The (0 0 1) facet of CdSe2O5 (space group C2/c) (10.4 Å film) was studied in PBEsol, where its electron affinity (EA) equals 3.47 eV.

C49 hafnium disilicide was studied in PBEsol, where its D(E) averaged from about 0.4 eV below to about 0.4 eV above E_F equals 0.246 states/eV per atom.

HfRbKCl6 (space group F-43m) was studied in PBE, where its volumetric mass density equals 3.094 g/cm3, its nearest-neighbor distance averaged over all atoms equals 2.732 Å, its cell length a equals 10.35 Å, its average distance from Rb to its 12 nearest neighbors equals 3.659 Å and its average distance from K to its 12 nearest neighbors equals 3.659 Å.

A neutral zirconium vacancy defect (VZr) in TiZrHfN3 (space group P3m1) (24-atom cell, from the pure elements) was studied in WC (remark: doubtful: it includes the strain energy of another functional's geometry), where its defect formation enthalpy ΔH_f equals 3.17 eV.

Within r2SCAN, YCo2B2 (space group Fmmm) is found to have a D(E) averaged from about 0.4 eV below to about 0.4 eV above E_F of 0.340 states/eV per atom.

Within HSE06@PBE, the (0 1 0) facet of polar orthorhombic zirconia (10.2 Å film) is found to have a calculated bandgap energy of 5.02 eV. As measured, ZrO2 (phase not stated) has a band gap of 5.8 eV (gate oxide).

Within rev-vdW-DF2, the (11-20) facet of AlBNP (space group P3m1) (4.8 Å film) is found to have an electron affinity (EA) of 4.18 eV.

Within PBE+D3(BJ), a 2D sheet of ReTaS4 (space group Pm) (1 layer) is found to have an E_vac − E_VBM of 5.70 eV.

CuPt-ordered InAlP2 (space group R3m) was studied in PBEsol, where its cell length a equals 4.009 Å, its lattice constant c equals 19.65 Å, its volumetric mass density equals 3.711 g/cm3, its nearest-neighbor distance averaged over all atoms equals 2.408 Å and its shortest nearest-neighbor distance equals 2.356 Å.

Within LDA, CdMgI4 (space group C2/m) (remark: doubtful) is found to have a directionally averaged hole effective mass (harmonic mean) of 0.781 mₑ.

GaAl3Ir4 (space group Im-3m) was studied in PBE (remark: doubtful), where its D(E) averaged from about 0.4 eV below to about 0.4 eV above E_F equals 0.288 states/eV per atom.

A neutral selenium vacancy defect (VSe) (site 2 of 2) in Cd2SeTe (space group P2) (24-atom cell, from the pure elements) was studied in SevenNet-l3i5 (machine-learned potential), where its defect formation enthalpy ΔH_f equals 2.67 eV.